Calculated properties

Crystal  Space group  System  Functional  Remark  Result
La4Ge3  I-43d  point defect Si(Ge), 1-in-12 replacement  MS-PBEl  doubtful: it includes the strain energy of another functional's geometry  substitutional energy 0.49 eV
VYO4  I41/amd  point defect Nb(V), 1-in-6 replacement  r2SCAN meta-GGA  -  unit-cell edge length a 7.151 angstrom; unit-cell parameter c 6.360 angstrom; doped-site bond distance d_avg, averaged over the 4 nearest neighbours 1.834 angstrom; per-atom volume change ΔV/V_0 1.582 %
TiZrMg2  -  film with its surfaces parallel to the (110) planes, thickness ~8 Å, Ag replacing the outermost Mg atoms  r2SCAN meta-GGA  doubtful: the cells may be in different spin or electronic states, so their differences needn't come from the stated change  near-Fermi-level density of states (DOS, window half-width ≈ 0.2 eV) 0.804 states/eV per atom
RhCaN  P42/mmc  neutral point defect C(i), 24-atom supercell, referenced to the pure elements  HSE06 hybrid DFT  doubtful: it includes the strain energy of another functional's geometry  ΔE_f 1.76 eV
karrooite (MgTi2O5)  Cmcm  Si substituting for O (next to 2 Mg and 2 Ti), 1 in 30  r2SCAN+rVV10  -  net spin magnetisation per cell 2 Bohr magnetons; highest spin magnetic moment among all atomic sites 0.752 Bohr magnetons
Nb2TiN3  P-6m2  neutral point defect V(Nb) (site 3 of 3), simulation box of 48 atoms  r2SCAN meta-GGA  -  near-Fermi-level density of states (DOS, window half-width ≈ 0.4 eV) 0.353 states/eV per atom
SbTeCl  P3m1  -  MS2  -  CBM effective mass 0.18 m_0
Mg6STeSe4  C2/m  -  PET-OMat-S (machine-learned potential)  -  average volume per atom 21.3 Å³/atom